[HSE06-D3(BJ)//r²SCAN+rVV10 with a ωB97M-V cluster correction] α-quartz SiO2(0001) with 9.7 × 10¹⁴ F atoms/cm², etch step (*O)2SiF2 + HF(g) → (*O)SiF3 + *OH (HF breaking the Si-O back bond), supercell cross-section 1.44 nm² (remark: not checked against measurements): adsorption energy before reaction (negative if bound) = -0.26 eV, reaction energy (from the separated reactants to the product) = -0.01 eV
[ωB97M-V//r²SCAN+rVV10] clean amorphous HfO2 with adsorbed HfCl4, coverage 0.84 per nm², reacted: split into HfCl3 (on Hf and O) and Cl (on Hf), 1 Hf-Cl bond opened (remark: not checked against measurements; one small patch, and a learned potential made the glass; other products may be lower): reactive adsorption energy from the gas (negative if exothermic) = -4.16 eV
[PBEsol with a finer k-mesh on r²SCAN+rVV10 geometries] orthorhombic (Pca2_1) Hf0.5Zr0.5O2(001) ferroelectric capacitor with O-terminated RuO2(100) electrodes at zero bias, 8 cation planes thick, ordered alloy, rutile RuO2 strained to fit the film, abrupt single-domain model, polarization counted from cubic fluorite, polarized from bottom to top, with one O vacancy in the outermost layer at the top interface, one per 79 Å², neutral cell (remark: not checked against measurements; an energy is sensitive to spin; the film became distorted at an interface): vacancy formation energy (relative to O2 at 0 K, uncorrected) = 2.84 eV
[r²SCAN+rVV10] Gd-Nb co-doped m-HfO2 (P21/c), 3.12 cat% Gd and 3.12 cat% Nb, cell and ions relaxed to zero stress, single Hf30GdNbO64 SQS cell: density = 10.009 g/cm³, effective polar phonon frequency = 342 cm-1
[rev-vdW-DF2] hydroxylated (0001) surface of α-Al2O3 at a bridging OH coverage of 15.3 nm⁻², band of the Al-O stretch of OH bonded to two Al and Hf (mixed with the motion of the slab's own bonds; bend of OH bonded to two Al; the lower in wavenumber of 2 such; one mode per cell) at the reacting site after the step O-H* + O-HfCl3* → (O)2HfCl2* + HCl (earlier: HfCl4 binds at O-H and loses Cl as HCl), supercell cross-section 1.4 nm² (remark: the product may have lower forms): mean length of the stretching bonds = 1.883 Å
[optB88-vdW//rev-vdW-DF2] reaction 13 Al(CH3CH(CH2)CH3)3(g) + 3 TiF4(g) → Ti3Al(s) + 12 Al(CH3CH(CH2)CH3)2F(g) + 15/2 CH3CH(CH3)CH3(g) + 15/2 CH3C(CH2)CH3(g) (remark: this method missed its lab check, putting depositions too far uphill): electronic reaction energy = -0.46 eV, reaction free energy with each gas at 1 bar (200 °C) = -9.61 eV, reaction free energy with each gas at 1 bar (300 °C) = -11.45 eV, reaction free energy with each gas at 1 bar (400 °C) = -13.25 eV
[r²SCAN ΔSCF on HSE06 geometries] Al2O3/InP(001) stack (In-terminated substrate), Al atom (bonded to 4 O at 1.75 to 1.82 Å; 6.2 Å into the amorphous Al2O3 from the interface) in a stack (remark: atoms' shifts narrowly missed their lab check; one small model of the interface; the frozen core made Al's shifts 12% off in test molecules): core-level Al 2p binding-energy shift (relative to the mean line inside the amorphous Al2O3) = 0.18 eV
[HSE] carbon (space group Fd-3m), Cl(C) center, lowest formation energy configuration for each q: lowest principal value of the elastic dipole (positive if it expands the crystal) (charge -1, Fermi level at the valence band top) = 21.1 eV, middle principal value of the elastic dipole (positive if it expands the crystal) (charge -1, Fermi level at the valence band top) = 23.2 eV, highest principal value of the elastic dipole (positive if it expands the crystal) (charge -1, Fermi level at the valence band top) = 62.5 eV
[ωB97M-V//ωB97X-D3(BJ)] gaseous In(CH2tBu)Cl2, name: dichloro(neopentyl)indium (remark: not checked against measurements; the ion is at best metastable): adiabatic ionization energy = 9.16 eV
[optB88-vdW//r²SCAN+rVV10] H/O/TiN(111) with a full O layer on the next-layer N sites and an H:O ratio of 1:3, H sitting on O, reaction O-H* + HfCp2Cl2 → O-Hf(C5H5)Cl2* + CpH (HfCp2Cl2 = dichlorobis(cyclopentadienyl)hafnium), simulation cell cross-section 0.93 nm² (remark: r2SCAN+rVV10 missed its lab check on barriers; a structure isn't fully relaxed; the path was followed in a higher electronic state): activation barrier (from the adsorbed state) = 1.59 eV, transition-state energy (relative to the separated reactants) = 0.41 eV
[harmonic transition-state theory on optB88-vdW//rev-vdW-DF2] RuO2* → RuO* + O* on Ru(0001) precovered with 3.9 C/nm², cell cross-section 1.02 nm^2 (remark: the same calculation in rev-vdW-DF2 missed its lab check on clean surfaces' barriers; the search may have missed a lower arrangement of the layer): log10 of the forward rate constant in s⁻¹ (200 °C) = 9.2, log10 of the forward rate constant in s⁻¹ (300 °C) = 9.9, log10 of the forward rate constant in s⁻¹ (400 °C) = 10.3
[PBEsol ΔSCF on r²SCAN+rVV10 geometries] Si(110) with a full monolayer of H, one bound to each top Si atom, Mo atom (in Cl2HMoO2; bonded to 2 O, H and 2 Cl) of reacted MoO2Cl2 (turned into Cl2HMoO2 (with H from the slab, on Si)), adsorption density 0.80 nm⁻² (remark: its lab check passed, but had no case like this; its calibration, in a metal, may not carry over; other products may be lower; less sure, as electrons probably drifted into a level that the hole pulls down; less sure for a transition metal in a compound): core-level Mo 3d5/2 binding energy (from the vacuum level of the adsorbate-free surface, calibrated to one measured line) = 235.34 eV